DFT results

crystal  symmetry  system  theory  remark  result  experimental value
NbW  P2₁/m  (0 0 1) facet, 21.2 Å slab  LDA  -  DOS within ~0.2 eV of EF 0.749 states/eV per atom  -
Ga2Al3P4As  R3m  (11-20) surface, 5.9 Å film  PBE  -  electron affinity 5.02 eV  -
V₃AsP₂  Cmcm  -  WC  doubtful: it includes the strain energy of another functional's geometry  mixing enthalpy with respect to P63/mmc VP and P63/mmc VAs 8.134 meV/atom  -
Cu  -  (110)-oriented film, ca. 10 Å thick  LDA  -  calculated band gap Eg 0.00 eV  -
CdMgZn₄O₆  R3  -  MACE-MPA-0 (machine-learned potential)  -  K0 114 GPa  -
24R-SiC  R3m  -  PBEsol  -  lattice constant a 3.081 Å; unit-cell parameter c 60.44 Å  a = 3.073, c = 52.78 Å (21R (ccchcch stacking), hexagonal axes)
VW3  Cmmm  (010) surface, 4.4 Å film  r2SCAN+SOC  -  DOS within ~0.2 eV of EF 1.177 states/eV per atom  -
InB₃P₂Sb₂  R3m  (112̄0) facet, 3.7 Å slab  PBE  -  electron affinity 4.01 eV  -
TaMo₃N₄  -  (101̄0)-oriented film, t ≈ 7 Å, outermost N atoms replaced with C  PBE  -  work function φ 4.82 eV  -
ordered AlP₀.₅As₀.₅  Pmn2₁  (1 0 0) facet, 7.9 Å slab  PBEsol  -  calculated smallest valence-to-conduction band gap at the same k-point 1.200 eV  -
cubic CsI  -  neutral point defect Iᵢ, 32-atom host supercell  PBE  -  largest on-site spin moment 0.228 Bohr magnetons  -
Heusler LiPd₂Ga  -  neutral point defect Va(Pd), 32-atom host supercell  AM05  doubtful  DOS within ~0.4 eV of EF 0.366 states/eV per atom  -
1T-TiS₂  P3̄m1  point defect Ta(Ti), 1/9 substitution  r2SCAN+D3(BJ)  doubtful  DOS within ~0.4 eV of EF 0.206 states/eV per atom  -
ordered Si₁.₅Ge₀.₅N₂O  P1  -  PBE+D3(BJ)  doubtful: it includes the strain energy of another functional's geometry  E_f -1.39 eV per atom  -
ordered HgAl₀.₅In₁.₅Se₄  C2  -  PW91  -  mh* (harmonic average over directions) 0.263 m_e; mixing enthalpy with respect to I4̄ HgIn₂Se₄ and I4̄ HgAl₂Se₄ 2.585 meV/atom  -
Ru₅Rh₂  C2/m  (1 0 0) facet, 13.2 Å slab  PET-OMat-S (machine-learned potential)  -  surface energy per unit area 2.60 J/m²  -
In₂NP  P3m1  (112̄0) facet, 7.6 Å slab  PBE+D3(BJ)  -  ionization potential 5.24 eV  -
ordered SnSe₀.₅S₁.₅  P1  -  PBEsol  -  me* 0.26 m_e  -
GaAl₅AsP₅  Pmm2  neutral point defect P(Al) (next to 4 P), 24-atom cell, μi = μi(pure element)  r2SCAN  doubtful: it includes the strain energy of another functional's geometry  formation enthalpy 3.50 eV  -
ordered Hf₀.₂₅Zr₀.₇₅O₂  Amm2  neutral point defect Va(O) (site 4 of 6), 24-atom host supercell  PBEsol  -  max. displacement of host atoms 0.086 Å  -
IrCoCdSi  P4mm  -  PBEsol  -  lattice constant a 2.835 Å; unit-cell parameter c 6.723 Å; density 12.04 g/cm3; avg. NN distance rNN 2.489 Å; shortest interatomic distance d_min 2.358 Å  -
ordered Sn₀.₅Si₀.₅O₂  P2₁  point defect P(O) (site 7 of 8), 1/16 substitution  MACE-MPA-0 (machine-learned potential)  -  energy of substitution 4.65 eV  -
ordered W₀.₅Mo₀.₅SSe  Pm  freestanding sheet, thickness 1 layer  PBE+D3(BJ)  -  cleavage energy Ecl 0.54 J/m²  -
Ba₂AlSb  Amm2  -  PET-OMat-S (machine-learned potential)  -  K0 28 GPa  -
L11 NiCu  R-3m  (11-20) surface, 7.4 Å film  LDA  -  DOS within ~0.2 eV of EF 1.208 states/eV per atom  -
NiCu3  Pmmm  (110) surface, 4.2 Å film  PBE  doubtful  DOS within ~0.2 eV of EF 0.721 states/eV per atom  -
WO₃  P4/nmm  neutral point defect Va(O) (next to 1 W), W-rich limit, 32-atom supercell  PBE  -  formation enthalpy 0.97 eV  -
TiO2  Pnma  -  HSE06  -  calculated smallest valence-to-conduction band gap at the same k-point 4.763 eV  TiO2 (anatase, I41/amd): smallest direct gap 3.5 eV
Sn2STe  Cm  (010) surface, 4.3 Å film  HSE06  -  calculated smallest valence-to-conduction band gap at the same k-point 1.845 eV  -
Sr2NiMoO6  I4/m  (100) surface, 11.1 Å film  PBE  not the ground state  ionization potential 4.94 eV  -
Ge₂BiSbTe₅  Cm  (0 1 0) facet, 9.1 Å slab  r2SCAN  -  calculated band gap Eg 0.21 eV  -
InGa₂AsSb₂  P3m1  point defect Sn(Ga) (next to 3 As and 1 Sb), 1/8 substitution  PET-MAD-S 1.6 (machine-learned potential)  -  energy of substitution 0.60 eV  -